interstitial H near the interface of amorphous SiO2 on β-Ga2O3(-201), 5.2 Å into the β-Ga2O3 from interface 1, bonded to 1 O at charge +1, bonded to 1 Ga at charge -1 by HSE06 (remark: one site in one model; a metastable level; the H stays a proton, with its electrons on the stack's own atoms; this method missed its lab check; includes rebonding) => vertical level above valence band of β-Ga2O3 (charge -1 to 0) 0.92 eV, Franck-Condon relaxation energy in charge state 0 after the vertical transition from -1 2.21 eV, ΔQ = (Σ m_i ΔR_i²)^½ between charge states 0 and -1 3.7 amu^½ Å